Computed values

- Se1 Te1 Zr1 [P2_1/m], two-dimensional crystal, 1 layer: r2SCAN+D3(BJ) (remark: doubtful: the gap is so narrow that the bands may be crossed or inverted) computed energy band gap 0.1 eV
- Pt-Pd-In compound PtPd12In3 [P4/mmm]: PBEsol electronic DOS in a window of about ±0.4 eV centered on the Fermi energy 0.929 states/eV per atom
- Mg-Au-Ag compound MgAuAg3 [Cmcm], (010) surface plane, 10.4 Å film: MACE-MPA-0 (machine-learned potential) E_surf 0.8 J/m2
- Hf-Cu-Ga compound Hf2CuGa [Fm-3m], (110) surface plane, 9.2 Å film: LDA vacuum work function 4.4 eV
- Ca-Cu-Zn compound CaCu4Zn4 [I4/m], (101) surface plane, 3.8 Å film: r2SCAN+D3(BJ) (remark: doubtful) electronic DOS in a window of about ±0.2 eV centered on the Fermi energy 0.272 states/eV per atom
- copper ruthenium bromide (CuRuBr6) [C2/m], two-dimensional crystal, 2 layers: r2SCAN+D3(BJ) E_vac − E_CBM 6.1 eV
- La3ZnO6 [Cmc21], neutral La vacancy (site 1 of 2), 40-atom cell, from the pure elements: r2SCAN+SOC (remark: doubtful: it includes the strain energy of another functional's geometry) formation enthalpy 13.6 eV
- Ba6 F1 O5 [C2/m], (010) surface plane, 5.8 Å film: r²SCAN average nearest-neighbour interatomic distance 2.557 Å, height difference between the highest and lowest nuclei in the film 4.050 Å, shortest interatomic distance d_min 2.513 Å
- Mg-Y-Sn compound Mg14YSn [P-6m2], neutral Mg monovacancy (V(Mg)) (next to 12 Mg), 32-atom cell, from the pure elements: PBEsol formation enthalpy 1.1 eV
- CrPt2Pd [P4/mmm], neutral Cr vacancy, 32-atom cell: AM05 electronic DOS in a window of about ±0.4 eV centered on the Fermi energy 1.210 states/eV per atom, spin polarization P close to the Fermi level 47.64 %, M_tot per cell 16.68 Bohr magnetons, largest local spin magnetic moment μ_spin 2.638 Bohr magnetons
- A15 Ti3Ir [Pm-3n], Co substituting for Ti, 1 in 24: r²SCAN electronic DOS in a window of about ±0.4 eV centered on the Fermi energy 1.156 states/eV per atom
- Hf1 Sb1 Te4 [C2/m], two-dimensional crystal, 1 layer: r2SCAN+rVV10 vacuum work function 5.4 eV
- Y-Ag-Ga compound Y2Ag2Ga3 [C2/m]: r2SCAN+D3(BJ)-ATM+SOC electronic DOS in a window of about ±0.4 eV centered on the Fermi energy 0.420 states/eV per atom
- Fe-Co-Pd compound FeCo3Pd2 [P3m1]: vdW-DF2 (remark: doubtful: it includes the strain energy of another functional's geometry) ΔHf 0.2 eV atom⁻¹
- YPd2Si2, (100) film, about 8 Å thick, with Au for the outermost Pd: PBEsol vacuum work function 4.5 eV
- Mg2CdZnO4 [Pm]: RS-DDH computed widest DOS gap near the Fermi level EF 3.668 eV, computed occupied-unoccupied gap 3.668 eV
- BaMg3 [Fm-3m], (110) surface, 22.0 Å film: r2SCAN+SOC (remark: doubtful: it includes the strain energy of another functional's geometry) E_surf 0.5 J/m2
- W-Mo compound WMo7 [P4/mmm], neutral Mo monovacancy (V(Mo)) (site 1 of 4), 32-atom cell, W-rich: MACE-MPA-0 (machine-learned potential) formation enthalpy 2.9 eV
- MgRuAs [P4/nmm], Fe substituting for Ru, 1 in 8: PBEsol electronic DOS in a window of about ±0.4 eV centered on the Fermi energy 0.517 states/eV per atom
- tetragonal zircon BiVO4, As dopant on a Bi site (As(Bi)), 1 in 6: PBEsol substitutional energy 1.4 eV
- Ag-Cu-Al compound AgCuAl6 [Fm-3m], neutral Cu-on-Al antisite defect (Cu(Al)), 32-atom cell: MS-PBEl (remark: doubtful) electronic DOS in a window of about ±0.4 eV centered on the Fermi energy 0.357 states/eV per atom
- lithium niobium osmium oxide (Li2NbOsO6) [R-3], vanadium dopant on an Os site, 1 in 4: r²SCAN (remark: not the ground state; doubtful) substitutional energy -4.6 eV
- modified-fluorite RuO2, Rh dopant on a Ru site (Rh(Ru)), 1 in 8: optB88-vdW (remark: doubtful: it includes the strain energy of another functional's geometry) substitutional energy 0.4 eV
- Co2PtNi2, (001) film, about 8 Å thick ({110} on the underlying tetragonal axes), with Fe for the outermost Co: r²SCAN net magnetization 1.4 μB per atom
- magnesium silicide (Mg2Si) [P-62m], Al dopant on a Si site (Al(Si)) (site 2 of 2), 1 in 18: LDA (remark: doubtful: it includes the strain energy of another functional's geometry) substitutional energy 0.7 eV
- ruthenium bromide (RuBr3) [P6_3/mcm], neutral Cu in an interstitial position (Cu(i)), 24-atom cell, Ru-rich: PET-MAD-S 1.6 (machine-learned potential) (remark: doubtful: it includes the strain energy of another functional's geometry) formation enthalpy 0.2 eV
- Ag-Cu compound AgCu [P4/nmm], (100) surface plane, 5.7 Å film: HSE06 electronic DOS in a window of about ±0.2 eV centered on the Fermi energy 0.272 states/eV per atom
- barium copper silicide (BaCuSi) [P4/nmm], neutral H in an interstitial position (H(i)), 24-atom cell: rMS-RPBEl electronic DOS in a window of about ±0.4 eV centered on the Fermi energy 0.512 states/eV per atom
- W-Ru compound WRu5 [P-62m], (10-10) surface plane, 16.3 Å film: r²SCAN E_surf 3.4 J/m2
- zirconium cobalt germanide (Zr4Co7Ge6) [Im-3m]: GAM electronic DOS in a window of about ±0.4 eV centered on the Fermi energy 0.610 states/eV per atom
- strontium bismuth fluoride (Sr2BiF2) [I4/mmm], neutral Bi self-interstitial (Bi(i)), 25-atom cell: PBEsol electronic DOS in a window of about ±0.4 eV centered on the Fermi energy 0.158 states/eV per atom
- Ca1 Cl6 Cs1 Sb1 [P312], (11-20) surface plane, 14.0 Å film: HSE06 average nearest-neighbour interatomic distance 2.690 Å, height difference between the highest and lowest nuclei in the film 13.33 Å, shortest interatomic distance d_min 2.434 Å